In2SSb2Se in Pm, monoclinic by rev-vdW-DF2 -> orientationally averaged effective hole mass (harmonic average) 0.563 m_0, InSbSe–InSbS mixing energy (Pm endmembers as reference) -3.190 meV atom⁻¹
Be3HgTe2S2 in Cmm2 by LMBJ -> orientationally averaged effective hole mass (harmonic average) 0.293 m_0
ordered Hg0.5Zn0.5O in R-3m, rhombohedral by r2SCAN meta-GGA (remark: doubtful) -> orientationally averaged effective hole mass (harmonic average) 1.265 m_0
Re2S3Se in P-1, sheet, 1 layer by r2SCAN+D3(BJ) -> orientationally averaged effective hole mass (harmonic average) 0.860 m_0
AsAuCuK4P in Cm, monoclinic by r2SCAN meta-GGA -> orientationally averaged effective hole mass (harmonic average) 1.732 m_0, G_Hill 12.65 GPa, E_VRH 32.49 GPa, K4AuCuAs2–K4AuCuP2 mixing energy (C2/m endmembers as reference) 0.307 meV atom⁻¹, Poisson's ratio (Voigt–Reuss–Hill average) 0.284, longitudinal sound speed in the polycrystalline material 3.269 km/s
Bi4Se3O4 in Amm2 by PBEsol+D3(BJ) (remark: doubtful) -> orientationally averaged effective hole mass (harmonic average) 0.411 m_0
Mg4Pb4S3Se4Te in P1, triclinic by r2SCAN meta-GGA -> orientationally averaged effective hole mass (harmonic average) 0.367 m_0, MgPbSSe–MgPbTeSe mixing energy (C2/m endmembers as reference) 10.40 meV atom⁻¹
MnPdPtO6 in P312 by r2SCAN+rVV10 -> orientationally averaged effective hole mass (harmonic average) 2.771 m_0, G_Hill 54.14 GPa, E_VRH 134.2 GPa, max. atomic spin moment ms 2.915 μB, MnPd2O6–MnPt2O6 mixing energy (P-31m endmembers as reference) -4.148 meV atom⁻¹, Poisson's ratio (Voigt–Reuss–Hill average) 0.239
AlCl10H4In in P1, triclinic by DFT-LDA (remark: doubtful) -> orientationally averaged effective hole mass (harmonic average) 2.250 m_0
Mo2Se4Te2W in Cm, monoclinic by r2SCAN meta-GGA -> orientationally averaged effective hole mass (harmonic average) 0.994 m_0
ordered Sn0.5Si0.5O2 in P6_3, hexagonal by r2SCAN meta-GGA -> orientationally averaged effective hole mass (harmonic average) 3.025 m_0
Cs2InBr3Cl2 in Cm by SG4 (remark: doubtful) -> orientationally averaged effective hole mass (harmonic average) 1.772 m_0
PdN2O6 in P21/c by HSE06 hybrid DFT (remark: doubtful) -> orientationally averaged effective hole mass (harmonic average) 4.166 m_0
Al4Ga2N5P in C2, monoclinic by GGA-PBEsol (remark: doubtful: the gap is so narrow that the bands may be inverted) -> orientationally averaged effective hole mass (harmonic average) 0.383 m_0
Cl4GaOTa in C2, monoclinic, nanosheet, 3L by r2SCAN+rVV10 -> orientationally averaged effective hole mass (harmonic average) 0.647 m_0
Mg2S3Te2Zn3 in R3m, rhombohedral by GGA-PBEsol -> orientationally averaged effective hole mass (harmonic average) 0.291 m_0, G_Hill 21.49 GPa, E_VRH 57.14 GPa, c11 90.65 GPa, c12 44.69 GPa
Ag2F10Mg3Zn in Cm, monoclinic by r2SCAN meta-GGA (remark: doubtful) -> orientationally averaged effective hole mass (harmonic average) 4.172 m_0
CdHg5O6 in P-1, triclinic by PBEsol+D3 (remark: doubtful) -> orientationally averaged effective hole mass (harmonic average) 1.188 m_0
CdCsCuSSe in C2/m, monoclinic by GGA-PBEsol (remark: doubtful) -> orientationally averaged effective hole mass (harmonic average) 1.148 m_0
Ba3Bi2Cl3SbSr3 in Cm, monoclinic by DFT-LDA -> orientationally averaged effective hole mass (harmonic average) 0.402 m_0
BaO8PbSrV2 in R3m, rhombohedral by WC (remark: doubtful) -> orientationally averaged effective hole mass (harmonic average) 2.529 m_0
PtS5Se5Sn4 in Cm, monoclinic by optPBE-vdW -> orientationally averaged effective hole mass (harmonic average) 0.487 m_0
CdHgS4Zn2 in Pm, monoclinic by vdW-DF3-opt1 -> orientationally averaged effective hole mass (harmonic average) 0.232 m_0, HgZn3S4–HgCd3S4 mixing energy (Amm2 endmembers as reference) 16.66 meV atom⁻¹
MoSSe3W in P2_1/m, monoclinic, nanosheet, 2L by r2SCAN+D3(BJ) -> orientationally averaged effective hole mass (harmonic average) 1.063 m_0